First-principles data

* tetragonal germanium dioxide, (001) face, 7.3 Å slab: r²SCAN electron affinity (EA) 6.05 eV
* GeSSe, sheet: r²SCAN calculated electronic band gap 0.29 eV
* Ta2Te2SeS (P3m1): rev-vdW-DF2 density of states within about 0.4 eV of the Fermi energy 0.584 states/eV per atom, Ta2Se3S–Ta2Te3S mixing energy (P3m1 endmembers as reference) 5.595 meV atom⁻¹
* barium monosilicide (#63), (100) face, 9.9 Å slab: GGA-PBEsol ⟨d_NN⟩ 2.845 Å, distance between the top and bottom atomic planes of the slab 7.685 Å, minimum nearest-neighbour distance 2.412 Å
* Ag2Pd (#12), (100) face, 6.9 Å slab: GGA-PBEsol electron work function 4.92 eV
* InGaAsSb (Pm), neutral Sb vacancy (next to 1 Ga and 3 In), 32-atom cell: MS2 calculated electronic gap between occupied and empty levels 0.000 eV
* CuK5Sb2 (#166), Pb substitutional on Cu (Pb_Cu), doped with 14.3% lead, biaxially strained by +1.2% in the ordered crystal's own (0001) plane: GGA-PBEsol total spin moment per cell 1 μB, maximum local spin moment 0.139 μB
* TaSnSe4 (P2/m), sheet, 1 layer: DFT-LDA density of states within about 0.2 eV of the Fermi energy 0.407 states/eV per atom
* alpha-GeTe (R3m), (11-20) surface, 10.4 Å film: GGA-PBEsol surface energy 0.40 J m-2
* AlBP2, freestanding sheet: HSE06@PBE calculated electronic band gap 2.30 eV
* CoMnF4 (#35): LAK maximum local spin moment 4.617 μB
* MnNiP (P-62m), neutral Ni vacancy, 27-atom cell: GGA-PBEsol density of states within about 0.4 eV of the Fermi energy 0.681 states/eV per atom, degree of spin polarisation around E_F -42.33 %, total spin moment per cell 20 μB, maximum local spin moment 2.317 μB
* FeSi-type ruthenium monosilicide (#198), neutral vacant Ru site (Va_Ru), 32 atoms/cell: GGA-PBE mean radial displacement of the defect's first coordination shell (positive outward) -0.069 Å, largest displacement of a host atom 0.174 Å
* Al2PAs (#160): r²SCAN hole effective mass (harmonic mean over directions) 0.307 m_0
* HgMnSeTe (#156), (11-20) face, 8.8 Å slab: GGA-PBEsol (remark: not the ground state) electron affinity (EA) 4.65 eV
* Zn4S3O (P-43m), neutral Zn vacancy, 32-atom cell, from the pure elements: SevenNet-l3i5 (machine-learned potential) E_form 3.50 eV
* AlGa2As2Sb (#156): HSE06+D3(BJ) calculated smallest direct gap 0.500 eV
* calcium sulfate (#216), (110) face, 6.0 Å slab: HSE06@PBE calculated smallest direct gap 6.826 eV
* Sc2Ge2SeS4 (P3m1): DFT-LDA (remark: doubtful: it includes the strain energy of another functional's geometry) Sc2Ge2Se5–Sc2Ge2S5 mixing energy (P-3m1 endmembers as reference) 13.94 meV atom⁻¹
* BiSbTe3 (#160), freestanding sheet, 2L: PBEsol+D3(BJ) (remark: doubtful) electron affinity (EA) 4.30 eV
* scheelite-type lead tungstate: DFT-LDA calculated smallest direct gap 3.377 eV [experimental value: band gap = 3.9 eV (scheelite)]
* C49 titanium disilicide (#63), Hf substitutional on Ti (Hf_Ti), x_Hf = 25%: GGA-PBE a-axis length 3.584 Å, unit cell dimension b 13.86 Å, lattice constant c 3.602 Å, doped-site bond distance d_avg, averaged over the 10 nearest neighbours 2.738 Å, atomic volume change ΔΩ/Ω_0 3.994 %
* Al2GaIn2P5 (#8), neutral vacant P site (Va_P) (site 1 of 5), 30-site supercell, all Δμ = 0 relative to the elemental phases: PBEsol+D3 (remark: doubtful: it includes the strain energy of another functional's geometry) E_form 2.54 eV
* cubic gallium antimonide, (110) face, 4.3 Å slab: r²SCAN calculated smallest direct gap 1.523 eV [experimental value: bulk GaSb (F-43m): band gap = 0.67 eV (direct)]